Task: estimate the DFT-r2SCAN result for a La-for-Hf substitution adjacent to a Ta-for-Hf substitution in monoclinic hafnium oxide (net charge 0 e) (remark: such values missed their lab check).
Answer: initial-state chemical shift of the oxygen 1s binding energy for one atom 3.1 Å from the centre of the defect, referenced to the perfect lattice -0.07 eV, initial-state chemical shift of the oxygen 1s binding energy for one atom 3.3 Å from the centre of the defect, referenced to the perfect lattice -0.21 eV, initial-state chemical shift of the oxygen 1s binding energy for one atom 3.4 Å from the centre of the defect, referenced to the perfect lattice 0.30 eV, initial-state chemical shift of the oxygen 1s binding energy for one atom 3.6 Å from the centre of the defect, referenced to the perfect lattice -0.22 eV, initial-state chemical shift of the oxygen 1s binding energy for one atom 3.7 Å from the centre of the defect, referenced to the perfect lattice 0.36 eV and initial-state chemical shift of the oxygen 1s binding energy for one atom 4.0 Å from the centre of the defect, referenced to the perfect lattice -0.27 eV

Task: estimate the DFT-r2SCAN result for a Ca-for-Zr substitution adjacent to a Ge-for-Zr substitution in baddeleyite (zirconia) (net charge -2 e) (remark: such values missed their lab check).
Answer: initial-state ΔE_B(O 1s), defective minus perfect crystal, for a single atom 3.1 Å from the defect centre (highest signed value of 3 site types there) -0.24 eV, initial-state chemical shift of the oxygen 1s binding energy for one atom 3.2 Å from the centre of the defect, referenced to the perfect lattice -0.77 eV, O 1s binding energy shift from the defect-free crystal in the initial-state approximation, for one atom 3.4 Å from the defect centre (lower value of 2 site types at this distance) -1.09 eV, initial-state O 1s core-level binding energy shift relative to the pristine crystal for an atom 3.4 Å from the defect center (higher value of 2 inequivalent site types at that distance) -0.10 eV, O 1s binding energy shift from the defect-free crystal in the initial-state approximation, for one atom 3.9 Å from the defect centre (lower value of 2 site types at this distance) -0.69 eV and initial-state O 1s core-level binding energy shift relative to the pristine crystal for an atom 3.9 Å from the defect center (higher value of 2 inequivalent site types at that distance) -0.11 eV